Calculations on a neutral O vacancy (site 1 of 3) in monoclinic CsH₂PO₄ [P2₁/m] (supercell size: 32 atoms, reference: pure elements) with LDA yield a formation energy of 4.1 eV. With PBE+D3(BJ), we obtain for Se-site Cl (site 3 of 4) in orthorhombic NbMo₃Se₈ [Pmm2] (site fraction 1/16) a lattice constant a of 3.306 Å, a lattice constant b of 12.47 Å, a lattice constant c of 5.728 Å, a mean distance from the doped site to its 3 nearest neighbours of 2.468 Å and a change in volume per atom of -1.439 %. Calculations on W-site Bi in a sheet of WTe₂ (biaxial strain ε∥ = -0.75%, Bi doping level 14.3%) with revPBE (remark: doubtful: the moment doesn't fit the electron count, so bands are partly filled on this k-mesh) yield a net spin moment of the cell of 0.556 μB and a largest spin moment on one atom of 0.028 μB. With PBEsol, we obtain for the (112̄0) surface of trigonal InGa₂Sb₂Bi [P3m1] (4.5 Å thick) a surface energy of 0.4 J/m2.